crystal & system & theory & remark & result \\
\hline
Nb on Mo's site in free-standing monolayer MoSi2N4 & - & hybrid DFT (HSE06) & - & charge state with the lowest formation energy at midgap E$_{F}$ -1 e; highest thermodynamically stable charge state 0.00 e; lowest accessible stable charge state q -1 e \\
wurtzite AlN with B on 8.33% of the cation sites and Gd on 8.33% of the cation sites & stress-free, one quasi-random Al40B4Gd4N48 cell, single domain & DFT (LDA) & the same calculation in r2SCAN+rVV10 missed its lab check & d$_{33}$ 7.7 pm/V; d$_{31}$ -3.2 pm/V; d$_{15}$ -4.4 pm/V; d$_{33}$,f of a substrate-clamped film along the c axis 5.26 pm/V \\